Calculated properties

crystal	system	theory	remark	energy relative to the polar form [meV per 4-atom cell]
monolayer GeS (SnS type)	at -2% strain along the zigzag axis with the other axis held, in a form with no polar shift, on the polar form's lattice	DFT (r2SCAN)	not checked against measurements	1038.42
monolayer SnTe (SnS type)	at -1% biaxial strain, in a form with no polar shift, on the polar form's lattice	HSE06 on r²SCAN+rVV10 geometries	not checked against measurements; rough at this method's coarser settings	8.90
single-layer SnS sheet with the SnS-type lattice	at -2% strain along the zigzag axis with the other axis held, in a form with the polar displacement turned along the zigzag axis, on the polar form's lattice	r²SCAN+rVV10	not checked against measurements	119.84
monolayer GeSe (SnS type)	at +2% biaxial strain, in a form with no polar shift, on the polar form's lattice	HSE06 on r²SCAN+rVV10 geometries	not checked against measurements	611.06
an SnS-type monolayer of SnSe	in a form with the polar displacement along the diagonal, on its own relaxed lattice	DFT (r2SCAN)	not checked against measurements	27.22